Computed values

Compound; Symmetry; System; Functional; Remark; Result
CuCd2InS4; I-42m, no. 121; -; r2SCAN meta-GGA; -; hole effective mass (harmonic mean over directions) 0.395 m_e
Sr2HgAsSb; Cmc21, no. 36; -; r2SCAN+D3(BJ); doubtful: the gap is so narrow that the bands may be inverted; hole effective mass (harmonic mean over directions) 0.279 m_e
Sn3As2S6; P-3, no. 147; -; DFT (PBEsol); -; hole effective mass (harmonic mean over directions) 0.215 m_e
Cu2HfSe3; P21/m, no. 11; -; r2SCAN+D3(BJ); doubtful; hole effective mass (harmonic mean over directions) 0.781 m_e
Mg2Zn3Se4Te; R3m, no. 160; -; r2SCAN meta-GGA; -; hole effective mass (harmonic mean over directions) 0.468 m_e
MgCdZnSe3; Imm2, no. 44; -; r2SCAN+D3(BJ); -; hole effective mass (harmonic mean over directions) 0.392 m_e
HfTiSnS6; Cm, no. 8; 2D sheet, 3 layers; r2SCAN+D3(BJ); -; hole effective mass (harmonic mean over directions) 0.481 m_e
Pb2SiGeO6; Fm-3m, no. 225; -; vdW-DF3-opt2; doubtful: the gap is so narrow that the bands may be inverted; hole effective mass (harmonic mean over directions) 0.491 m_e
Cs6GaBAs4; C2, no. 5; -; r2SCAN meta-GGA; doubtful; hole effective mass (harmonic mean over directions) 2.026 m_e
SrY2F8; C2/m; -; TASK; doubtful; hole effective mass (harmonic mean over directions) 4.373 m_e
Fr2Ag4Cu2Te3S; Cm; -; r2SCAN meta-GGA; -; "hole effective mass (harmonic mean over directions) 0.610 m_e; mixing energy relative to FrAg2CuTe2 and FrAg2CuS2 in the C2/m structure 4.911 meV atom⁻¹"
TlHgInCl6; P312, no. 149; -; r2SCAN meta-GGA; -; "hole effective mass (harmonic mean over directions) 0.917 m_e; modulus of rigidity (Hill average) 5.55 GPa; E_VRH 15.23 GPa; single-crystal elastic constant C11 38.07 GPa; single-crystal elastic constant C12 24.59 GPa; single-crystal elastic constant C13 15.03 GPa"
Rb2NaLiTe2; P-4m2, no. 115; -; r2SCAN meta-GGA; doubtful; hole effective mass (harmonic mean over directions) 0.976 m_e
Cd2Si2P3As; C2; -; WC; -; hole effective mass (harmonic mean over directions) 0.221 m_e
LiZnCl3; Cmc21; -; r2SCAN+D3(BJ); -; hole effective mass (harmonic mean over directions) 1.348 m_e
titanite-type CaAlSiO4F; -; -; mBJ; -; hole effective mass (harmonic mean over directions) 3.193 m_e